DFT results

* ordered Sn0.5Ge0.5F3 (space group P1): r2SCAN+rVV10 calculated E_gap 4.9 eV
* CaGe2S5 (space group Cmce): r²SCAN volume per atom 26 Å³/atom